{"formula": "La2Si2O7 with an amorphous structure", "case": "one H2 molecule, at one cell's bottleneck, in a ring of 2 La, 3 Si and 5 O atoms, centred 0.85 Å from the nearest atom of the undisturbed glass, closest contact H to O 2.03 Å", "xc": "r2SCAN+rVV10", "remark": "not checked against measurements; a learned potential made the glass; bonds of the glass change", "Ea for permeation (highest transition state on the easiest route through the glass vs. the free gas) [eV]": 1.03, "migration barrier from the lowest-energy site to the highest saddle point on the most favorable path through the glass [eV]": 1.15, "ZPE correction to the activation energy of permeation [eV]": 0.17}
{"formula": "reactant complex of the gas-phase abstraction Ir(EtCp)(CO)2 + H → Ir(cyclo[C(CHCH3)CHCHCHCH])(CO)2 + H2", "case": "doublet", "xc": "r2SCAN-D4//ωB97X-D3(BJ)", "remark": "not checked against measurements", "ΔH_298 with respect to the isolated reactants [kJ mol⁻¹]": -120.0}
{"formula": "aluminium nitride", "case": "C–vacancy defect pair (C_{N}–Vac_{Al}), net spin 0 μB at charge +2 and 1 μB at charge +1", "xc": "DD-r2SCAN", "remark": "it has rearranged away from the named sites; the same atoms are lower as another defect; one charge is never the lowest (negative U); an unsure charge correction", "mass-weighted displacement ΔQ between charge states +2 and +1 [amu^½ Å]": 1.39, "max. atomic displacement, +2/+1 [Å]": 0.25}
{"formula": "single F atom adsorbed on Ru(10-10)", "xc": "PBEsol", "remark": "not checked against measurements", "Ead, free-atom reference (negative for exothermic adsorption) [eV]": -4.696}
{"formula": "shorted FeCAP made of (001)-oriented Pca21 Hf0.5Zr0.5O2 and (111)-oriented, titanium-terminated TiN electrodes", "case": "8 cation planes thick, ordered alloy, rock-salt TiN strained to fit the film, abrupt single-domain model, polarization counted from cubic fluorite, with W in place of the metal of the electrode's first plane at its top interface, polarized away from the top interface, at the interface that the polarization points toward", "xc": "r2SCAN+rVV10", "remark": "not checked against measurements; the film became distorted at an interface; the film reconstructed here", "areal density of Zr(film)–Ti(electrode) contacts [per nm²]": 13.9, "minimum Zr(film)–Ti(electrode) interatomic distance d_min [Å]": 2.88, "average Zr(film)–Ti(electrode) contact distance [Å]": 3.37}
{"formula": "ordered Hf0.5Zr0.5O2", "sg": "Pc", "case": "La–W defect pair (La_{Zr}–W_{Hf}), polar orthorhombic phase, Hf and Zr in alternate (001) planes, charge -3, spin 1, about C1 symmetry, nucleus: Zr with 7 O at 2.06 to 2.22 Å, 3.46 Å from the atom with the most spin", "xc": "r2SCAN on HSE06 geometries", "site spin magnetisation (Voronoi-cell integration) [electrons]": 0.010}
{"formula": "shorted FeCAP made of (001)-oriented Pca21 ZrO2 and (111)-oriented, titanium-terminated TiN electrodes", "case": "8 cation planes thick, rock-salt TiN strained to fit the film, abrupt single-domain model, polarization counted from cubic fluorite, with 1/2 O removed and 1/2 F added for each outermost cation at its top interface, polarized toward the top interface", "xc": "LDA on r2SCAN+rVV10 geometries", "remark": "not checked against measurements; includes any change in the interface's reconstruction", "energy change from the stoichiometric interface (relative to O2 and F2 at 0 K, uncorrected) [eV per O replaced]": 0.73}
{"formula": "cubic columbium", "sg": "Im-3m", "case": "Co_Nb at the 1/2⟨111⟩ edge dislocation, Burgers vector 1/2⟨111⟩, line along ⟨112⟩, glide plane (110), one defect per 8.0 Å of line", "xc": "r2SCAN on PBEsol geometries", "remark": "this method missed its lab check in other metals", "Eb to the dislocation, positive if attractive [eV]": 0.56}
{"formula": "Si2N2O on Si(001)", "case": "Si atom (bonded to 1 H at 1.48 Å, 2 N at 1.64 to 1.71 Å and 1 O at 1.77 Å; 2.3 Å from the defect's centre; 3.7 Å into the amorphous Si2N2O from the interface) at an N vacancy (charge +1; 2.7 Å into the amorphous Si2N2O from the interface) in a stack", "xc": "r2SCAN ΔSCF on HSE06 geometries", "remark": "atoms' shifts narrowly missed their lab check; one small model of the interface; atoms move off their sites; the frozen core made Si's shifts 12% too large in test molecules", "defect-induced shift in the Si 2p binding energy of the same atom [eV]": 0.96}
{"formula": "reaction Cu(P(CH3)3)(Cp)* → Cu(cyclo[CCHCHCHCH])(P(CH3)3)* + H* on Al/Cu-terminated θ-CuAl2(101)", "xc": "rev-vdW-DF2", "remark": "this method puts whole depositions too far uphill; a bond is so stretched that an adsorbate may be little more than its pieces", "reaction energy at infinite separation of the adsorbed species [eV]": -0.12}
{"formula": "cubic ordered In0.25Al0.75P", "sg": "P-43m", "case": "substitutional Sn impurity at the P site, an ordered alloy", "xc": "HSE06", "remark": "not checked against measurements", "0–0 transition energy for electron capture starting from charge state 0 [eV]": 1.34, "dFC (electron capture, initial charge state 0) [eV]": 0.34, "avg. phonon energy (e⁻ capture at q = 0) [meV]": 29, "lower bound on the Huang–Rhys factor S for electron capture in charge state 0": 11.5, "classical nonradiative multiphonon (NMP) barrier for electron capture in charge state 0 [eV]": 0.74, "luminescence band maximum for radiative capture of an electron by the defect with charge 0 [eV]": 1.00}
{"formula": "the second intermediate in the aqueous cleavage of the Si-N bond of Si(OH)3-NHSiH3 (a cluster model of silicon nitride) by HF2⁻", "case": "no further explicit waters, etchant at 1 mol/L, associative path; at this point: adduct", "xc": "B3LYP-D4/C-PCM", "Si–N distance to the leaving group [Å]": 2.010, "d(Si–F) of the new bond [Å]": 1.712, "angle between the newly formed bond and the leaving-group bond [deg]": 176}
{"formula": "uncovered (110) face of molybdenum", "case": "band of the antisymmetric C-H stretch of CH3 bonded to C (4 modes per cell) at the reacting site after the step AlMe2(OiPr) → AlMe(OiPr)* + Me*, 1.1 nm² cell", "xc": "r2SCAN+rVV10", "remark": "such values missed their lab check in r2SCAN+rVV10; the product may have lower forms", "mean harmonic wavenumber weighted by IR intensity [1/cm]": 3081, "Morse estimate of the anharmonic vibrational wave number [1/cm]": 2952, "harmonic frequency ω of the deuterated analog (D for H) [1/cm]": 2280}
{"formula": "corundum (aluminium oxide)", "case": "interstitial Al, net spin 0 μB at charge -1 and 1 μB at charge -2, in a metastable form at charge -1", "xc": "r2SCAN + one-dimensional multiphonon theory with HSE06 coupling", "remark": "a lower electronic state was found; from an extrapolated curve; other routes probably dominate; such values missed their lab check badly, and real capture can be far faster", "electron capture cross section by direct multiphonon emission at 300 K for the defect in charge state -1 [cm²]": 1.4e-24}
{"formula": "Rh(CH3C(O)CHC(CH2)O)* → Rh* + CH3C(O)CHC(CH2)O* on Rh(100)", "xc": "RPBE//rev-vdW-DF2", "remark": "the barrier may be too low, as DFT didn't follow the whole path; an earlier saddle may be higher", "activation energy (Ea) relative to the adsorbed reactant state [eV]": 1.09}
{"formula": "hydroxylated wz-ZnO(0001) (5.6 μ-OH nm⁻²)", "case": "surface O atom (bonded to H and Zn, and to Si of the adsorbate; donating an H bond to O; 0.5 Å above the adsorbate-free surface's top heavy atom) beside intact adsorbed SiMe2(NMe2)2, coverage 0.92 per nm²", "xc": "r2SCAN+rVV10", "remark": "the slab has an unscreened polarization field; a bond of the surface opens", "bonded O–H distance [Å]": 0.98, "bonded O–Zn distance [Å]": 2.02, "surface–adsorbate O–Si bond length [Å]": 1.85, "H···A contact length of the donated hydrogen bond (A = O) [Å]": 1.86}
{"formula": "zinc-blende ZnS(110), with one H2S for each top Zn, a third of them split into SH and H", "case": "N atom (in C2H8N, which has no bond to the surface; bonded to 2 H and 2 C; donating 2 H bonds to S) of reacted HNMe2 (turned into C2H8N (with H from the slab, with no bond to the surface)), coverage 0.82 per nm²", "xc": "PBEsol ΔSCF on r2SCAN+rVV10 geometries", "remark": "its lab check passed, but had no case like this; the surface is metastable, as it has a lower form; other products may be lower", "N 1s binding energy (referenced to the vacuum level of the adsorbate-free surface, calibrated to one measured line) [eV]": 406.67}
{"formula": "elemental silicon", "case": "Zn–Ni defect pair (Zn_{Si}–Ni_{i}), charge -1, spin 1/2, about Cs symmetry, nucleus: Si with 4 Si at 2.36 Å, 8.01 Å from the atom with the most spin, mean of 2 alike", "xc": "PBEsol on HSE06 geometries", "site spin magnetisation (Voronoi-cell integration) [electrons]": 0.013}
{"formula": "vacuum-separated ZrO2 (-111) slab containing 6 cation layers and constructed from the monoclinic structure (space group P21/c)", "case": "bare, doped with 1 Ce for Zr per 44 Å² cell, dopants in the second cation layer", "xc": "r2SCAN+rVV10", "remark": "this method missed its lab check", "Ce segregation energy relative to the film centre, negative when favourable [eV per Ce]": -0.030}
{"formula": "clean Au(111) single-crystal surface", "case": "ordered monolayer of the amine C12H27N (R-NH2 → RNH2*, R = dodecyl), 4.58 molecules per nm², 1 per cell", "xc": "r2SCAN+rVV10 on rev-vdW-DF2 geometries", "remark": "not checked against measurements; without the herringbone reconstruction", "reaction energy per molecule relative to the uncoated surface and gas-phase molecules (negative = favorable) [eV]": -1.50, "work function of the surface without the monolayer [eV]": 5.25}
{"formula": "m-HfO2(001), aminated, with bridging NH2 and bridging OH densities of 3.8 and 3.8 per nm² respectively", "case": "band of the bend of NH bonded to two Hf and Si (mixed with the Si-N stretch of NH bonded to two Hf and Si; rock of CH3 bonded to Si; the lower in wavenumber of 2 such; 2 modes per cell) at the reacting site after the step N-H* + SiMe3(NMe2) → N-SiMe3* + HNMe2, 1.1 nm² cell", "xc": "r2SCAN+rVV10", "remark": "such values missed their lab check in r2SCAN+rVV10; the product may have lower forms", "mean harmonic wavenumber weighted by IR intensity [1/cm]": 813}
{"formula": "β-trisilicon tetranitride", "case": "Hf–O defect pair (Hf_{Si}–O_{i}), net spin 1 μB at charge -1 and 0 μB at charge -2, in a metastable form at charge -1", "xc": "HSE06", "remark": "one charge is never the lowest (negative U); such barriers missed their lab check, and real ones can be far lower", "classical electron-capture energy barrier from the crossing of the configuration-coordinate curves, initial charge -1 [eV]": 2.17, "non-radiative electron-capture barrier by Marcus theory, starting from charge state -1 [eV]": 2.43, "Marcus hole-capture barrier, q = -2 [eV]": 0.25}
{"formula": "hexagonal osmium", "sg": "P63/mmc", "case": "K impurity", "xc": "PBEsol on r2SCAN geometries", "remark": "the same calculation in r2SCAN missed its lab check on differences between solutes", "activation energy for vacancy-mediated diffusion at equilibrium, referenced to the most stable site [eV]": 5.22}
{"formula": "reaction Co(tmeda)Cl2* → Co(CH3N(CH3)CH2CHN(CH3)CH3)Cl2* + H* on Si-terminated CoSi2(111) precovered with 6.1 I per nm²", "case": "1.49 nm² cell, tmeda: tetramethylethylenediamine", "xc": "optB88-vdW//rev-vdW-DF2", "remark": "the same calculation in rev-vdW-DF2 missed its lab check on clean surfaces' barriers; the barrier may be too high, as the path starts above the reactants' lowest state; the layer rearranges into a higher form than its reference, and a lower one may exist; the search may have missed a lower arrangement of the layer", "TS energy vs. gas-phase reactant [eV]": 2.07}
{"formula": "cubic elemental tantalum", "sg": "Im-3m", "case": "random distribution of Ar on the Ta sublattice, 6.0 per 100 lattice sites", "xc": "PBEsol", "remark": "many defects may have changed form on relaxing", "shortest Ar–Ar distance [Å]": 2.61, "closest Ar···Ta contact [Å]": 2.51, "shortest Ta–Ta distance [Å]": 2.61}
{"formula": "clean β-Ga2O3(010) surface", "case": "surface Ga atom (bonded to 3 O, and to 2 F of the adsorbate; 0.1 Å above the adsorbate-free surface's top heavy atom) beside reacted MoF6 (split into F4Mo (on Ga and O) and 2 × F (on Ga)), coverage 0.73 per nm²", "xc": "HSE06 ΔSCF on r2SCAN+rVV10 geometries", "remark": "its lab check passed, but had no case like this; the surface is metastable, as it has a lower form; other products may be lower", "ΔBE(Ga 2p3/2) vs. the substrate peak [eV]": 1.04}
{"formula": "α-cristobalite SiO2(101) with 4.9 single silanols per nm²", "case": "band of the antisymmetric Si-O stretch of O bonded to two Si (one mode per cell) at the reacting site before the step O-SiMe3* + MgCp2 → O-Mg(C5H5)* + Si(C5H5)Me3 (earlier: SiMe3(NMe2) binds at O-H and loses NMe2 as HNMe2), 1.6 nm² cell", "xc": "rev-vdW-DF2", "remark": "such values missed their lab check in r2SCAN+rVV10", "vibrational frequency in the harmonic approximation [1/cm]": 1042}
{"formula": "Si monovacancy near the interface between Si3N4 and Si(111)", "case": "4.6 Å into the Si from interface 1, at a site bonded to 4 Si", "xc": "HSE06", "remark": "one site in one model; a nearby site is lower; a lower state of another sort isn't counted; this method missed its lab check", "ε(0/-1) − E_VBM, a-Si3N4 [eV]": 2.25, "E_CBM(a-Si3N4) − ε(0/-1) [eV]": 2.19}
{"formula": "a Ga vacancy near the interface of pseudomorphic Al0.25Ga0.75N on GaN(0001)", "case": "4.2 Å into the Al0.25Ga0.75N from interface 1, the Ga face, (0001), of GaN against Al0.25Ga0.75N, at a site bonded to 4 N", "xc": "TASK", "remark": "one site in one model; one charge is only metastable; the defect moves or rebonds away from this site; a broken-symmetry spin state; the same calculation in HSE06 missed its lab check", "thermodynamic charge transition level ε(+2/+1) referenced to the GaN valence band maximum [eV]": -0.31}
{"formula": "aqueous conversion of [V(C2H5O7P2)(OH)(H2O)3]⁻ (octahedral, triplet, ligand bound by 2 phosphoryl O, protonated at alcohol O and phosphoryl O) to [V(C2H5O7P2)(OH)(H2O)2]⁻ (octahedral, triplet, ligand bound by 3 phosphoryl O, protonated at alcohol O and phosphoryl O)", "case": "balanced by liquid water; ligand, in any protonation state: 1-hydroxyethane-1,1-diphosphonate", "xc": "PBE0-D3(BJ)/SMD//B3LYP-D4 with no outer waters", "remark": "not checked against measurements", "standard Gibbs energy change at 25 °C [kJ mol⁻¹]": 6.3}
{"formula": "amorphous ternary oxide containing gallium and zinc in a mole ratio of 1 to 5", "case": "O atom (bonded to 4 Zn; 2.51 Å from the defect) at an O vacancy with one H 2.8 Å away (charge -1; as H on metal; the missing O was bonded to 1 Ga and 2 Zn; the metals nearest to the vacant site are Zn at 1.5 Å, Ga at 1.6 Å, Zn at 1.9 Å, Zn at 3.2 Å and Zn at 3.5 Å)", "xc": "r2SCAN", "remark": "not checked against measurements; a learned potential made the glass; metals trap two of the electrons, and in HSE06 such forms are almost never as stable as charge +1; without the cell's charged background, about 0.2 eV higher per unit of positive charge; with the core hole its sign may differ", "initial-state ΔBE(O 1s) vs. the O mean in the defect-free film [eV]": -0.29, "ΔEB(O 1s, initial state) with respect to the same site in the defect-free cell [eV]": 0.17}
{"formula": "hydroxylated (-111) surface of monoclinic ZrO2 with 4.5 bridging OH groups per nm²", "case": "surface O atom (bonded to 3 Zr, and to B of the adsorbate; 1.0 Å below the adsorbate-free surface's top heavy atom) beside the adsorbed product of the step O-H* + BCl3 → O-BCl2* + HCl, coverage 0.75 per nm²", "xc": "r2SCAN+rVV10", "remark": "the product may have lower forms", "d_min(O–Zr) [Å]": 2.26, "distance from O to its farthest bonded Zr neighbor [Å]": 2.37, "surface–adsorbate O–B bond length [Å]": 1.44}